DFT results

Calculations on an O atom (neighbours Ga at 1.87 Å (which has 4 O), Zn at 2.07 Å (2 O), In at 2.16 Å (5 O), Zn at 2.17 Å (4 O); 3.56 Å from the defect) at an O vacancy holding one H (charge -1; as H on metal; the missing O was bonded to 1 Ga and 2 Zn; nearest metals Zn at 1.9 Å, Ga at 2.0 Å, Zn at 2.1 Å, Ga at 2.6 Å and Zn at 2.9 Å) in InGaZnO<sub>4</sub> in the amorphous state with HSE06 on r2SCAN geometries (remark: such values missed their lab check; a learned potential made the glass; metals trap two of the electrons, and in HSE06 such forms are almost never as stable as charge +1; includes a lasting rearrangement of the glass) yield a C_Q(¹⁷O) of 3.41 MHz and an electric field gradient asymmetry parameter of 0.45.